Calculated properties

PBEsol gives K2PdH3Cl in Amm2 a V/N of 18.2 Å³/atom.